compound; symmetry; functional; result
K3CsFr2Br6; C2/m; PET-MAD-S 1.6+D3(BJ) (machine-learned potential); volume per atom 42.1 A^3/atom
Li3SbTe4; I-42m; HSE06 hybrid DFT; theoretical band-gap energy 1.50 eV